First-principles data

When CsTiO6Br (space group P312) is calculated with DFT-PBEsol, the calculated VBM–CBM gap is 1.04 eV.

When zinc-blende aluminium antimonide (-1% uniaxial strain along [111]) is calculated with DFT-r2SCAN, the calculated VBM–CBM gap is 1.41 eV. In experiments on unstrained AlSb (sphalerite, F-43m), the band gap is 1.6 eV (298 K).

When KAuI2 (space group C2/m) (on the lattice of TlAuI2) is calculated with B1WC, the calculated VBM–CBM gap is 3.41 eV.

When Pb2Sb2O4BrCl (space group Amm2) is calculated with DFT-HSE06, the calculated VBM–CBM gap is 2.82 eV.